Simulation summary

Cd7S2Se2Te3 in R3m, on the lattice of Hg7S2Se2Te3 / HSE06 / calculated minimum direct band gap 0.830 eV
monoclinic Ir-Cu-Pd compound Ir₂Cu₂Pd in #12 / PBEsol / average volume per atom 13.2 A^3/atom
RbYIn2I6 in R3 / PBEsol (remark: without LO-TO splitting) / maximum zone-center phonon frequency (no LO-TO splitting) 155 cm⁻¹
Y2Ge2O7 in C2/m, +2% biaxial strain in the (001) plane / LDA / elastic strain energy 6.177 meV per atom / mean biaxial stress (tension positive) 3.660 GPa
tetragonal cerium silver oxide CeAgO in #129 / PBEsol / average volume per atom 18.8 A^3/atom
trigonal In₃AlAs₂Sb₂ in #156, -2% axial strain in the [0001] direction / HSEsol / calculated energy band gap 0.24 eV
hexagonal ScAlCO in #186 / HSE06 / calculated minimum direct band gap 3.451 eV
tetragonal Sr₂ZnO₂Cl₂ in #139 / SevenNet-l3i5 (machine-learned potential) (remark: without LO-TO splitting) / maximum zone-center phonon frequency (no LO-TO splitting) 476 cm⁻¹